r2SCAN run on a-InGaZnO4, O atom (bonded to 3 In and 1 Zn; 2.62 Å from the defect) at an O vacancy (charge 0; the missing O was bonded to 3 In and 1 Zn; nearest metals In at 1.5 Å, In at 2.0 Å, In at 2.4 Å, Zn at 2.5 Å and Zn at 3.1 Å) (remark: not checked against measurements; a learned potential made the glass; with the core hole its sign may differ) finished: O 1s binding energy shift without final-state effects, relative to the O average in the defect-free film = 0.10 eV, initial-state oxygen 1s core-electron binding energy minus that of the same atom without the defect = 0.23 eV